Simulation summary

Sc2ZrGeO7 (Cmc2_1, orthorhombic) by HSEsol -> calculated band-gap energy 3.39 eV
CuAu-ordered Ga0.5Al0.5N by GW (G0W0@PBE) -> calculated band-gap energy 4.07 eV
CuIn (Pm-3m, cubic), same cell size and shape as AgIn by DFT (PBEsol) -> calculated band-gap energy 0.00 eV
W3Nb3PtAg (Pmmm, orthorhombic) by r2SCAN meta-GGA -> calculated band-gap energy 0.00 eV